formula, space group, case, functional, remark, result
trigonal SnPtS4, P-3m1, +0.75% biaxial strain in the (0001) plane, GW (G0W0@PBE), -, calculated minimum vertical band gap 1.827 eV
ferroelectric LiNbO3, R3c, "+1.6% uniaxial strain along [0001], other dimensions held", PET-OMat-S+D3(BJ) (machine-learned potential), -, E_strain 1.899 meV per atom; uniaxial stress σ (positive in tension) 3.533 GPa
trigonal Be3CS, P3m1, "-3.6% biaxial strain in the (0001) plane, other dimensions held", PBE+D3(BJ), -, minimum optical phonon frequency ω_min at the Γ point (imaginary modes negative) 140.3 cm⁻¹; mean clamped-ion dielectric constant 8.730
MnFe2Co8Ni, Cmm2, -3.6% biaxial strain in the (001) plane, GGA-PBE, -, magnetic moment 1.75 Bohr magnetons per atom
tetragonal HgZnTe2, P-4m2, -, PW91, doubtful: the gap is so narrow that the bands may be crossed or inverted, calculated band gap 0.13 eV
orthorhombic SiGeO4, Cmmm, -1.5% biaxial strain in the (001) plane, GGA-PBEsol, -, a 5.971 Å; b-axis lattice constant 6.037 Å; lattice parameter c 2.810 Å; volumetric mass density 5.399 g/cm3; average nearest-neighbor distance 1.795 Å; shortest O–X distance (X in the first shell) 1.767 Å
cubic Rb2KAsF6, Fm-3m, +2.25% shear strain between [001] and [110], GGA-PBEsol, -, E_strain 0.106 meV per atom; shear stress σ_s 0.067 GPa
orthorhombic Te3O5Se4, Amm2, -, rev-vdW-DF2, -, E_form -0.29 eV/atom